Calculations on the (100) facet of NbHf3CN2 [I4mm, #107] (11.2 Å film) with DFT-PBEsol yield a density of states within about 0.2 eV of the Fermi energy of 0.448 states/eV per atom.
With DFT-r2SCAN, we obtain for Cu4Ag5 [Fmm2, #42] a density of states within about 0.2 eV of the Fermi energy of 0.252 states/eV per atom.
Calculations on the (11-20) surface of Sc2ZrN2 [R-3m] (9.6 Å film) with DFT-r2SCAN yield a density of states within about 0.2 eV of the Fermi energy of 0.575 states/eV per atom.
Calculations on the (100) facet of Al2Mo2Ti [P4/mbm, #127] (6.7 Å film) with DFT-r2SCAN yield a density of states within about 0.2 eV of the Fermi energy of 0.762 states/eV per atom.
With DFT-r2SCAN, we obtain for the (100) facet of Al5Pd2Zr [I4/mmm, #139] (8.2 Å film) a density of states within about 0.2 eV of the Fermi energy of 0.403 states/eV per atom.
Calculations on CuHfGe2 [P4/nmm, #129] with DFT-r2SCAN yield a density of states within about 0.2 eV of the Fermi energy of 0.367 states/eV per atom.
Calculations on the (001) surface of W3GaAl3Ge2 [C2] (20.0 Å film) with optPBE-vdW yield a density of states within about 0.2 eV of the Fermi energy of 0.430 states/eV per atom.
Calculations on Ag4RhSc5 [P4/mmm, #123] with vdW-DF3-opt1 (remark: doubtful) yield a density of states within about 0.2 eV of the Fermi energy of 0.842 states/eV per atom.
With N12, we obtain for Pd3Co2 [R-3m, #166] a density of states within about 0.2 eV of the Fermi energy of 1.258 states/eV per atom, a spin polarisation of the electronic states near the Fermi level of -51.34 % and a maximum spin magnetic moment on a single atom of 1.785 μ_B.
Calculations on the (100) surface of YMnPdSi2 [I-4m2] (8.0 Å film) with optB88-vdW yield a density of states within about 0.2 eV of the Fermi energy of 0.754 states/eV per atom, a spin polarisation of the electronic states near the Fermi level of -17.20 % and a maximum spin magnetic moment on a single atom of 3.661 μ_B.
Calculations on a (100) film of BaGa3Al (about 11 Å thick, with Sn for the outermost Al) with HISS (remark: doubtful) yield a density of states within about 0.2 eV of the Fermi energy of 0.296 states/eV per atom.
With DFT-r2SCAN, we obtain for the (110) facet of Zn4Ag3Rh [P4/mmm, #123] (4.3 Å film) (remark: doubtful) a density of states within about 0.2 eV of the Fermi energy of 0.313 states/eV per atom.
Calculations on MoVP2 [P-3m1, #164] with vdW-DF3-opt1 yield a density of states within about 0.2 eV of the Fermi energy of 0.468 states/eV per atom and a ⟨v_F⟩ of 3.717 10⁵ m/s.
With rVV10, we obtain for a nanosheet of WTaS3Se [Cm, #8] (3 layers) a density of states within about 0.2 eV of the Fermi energy of 0.521 states/eV per atom.
With BEEF-vdW, we obtain for the (110) facet of Al5CoIr4 [P4/mmm, #123] (4.2 Å film) a density of states within about 0.2 eV of the Fermi energy of 0.770 states/eV per atom, a spin polarisation of the electronic states near the Fermi level of -24.69 % and a maximum spin magnetic moment on a single atom of 1.175 μ_B.
Calculations on the (11-20) facet of CuNiCo4 [P3m1, #156] (7.4 Å film) with SOGGA yield a density of states within about 0.2 eV of the Fermi energy of 1.131 states/eV per atom, a spin polarisation of the electronic states near the Fermi level of -74.79 % and a maximum spin magnetic moment on a single atom of 1.900 μ_B.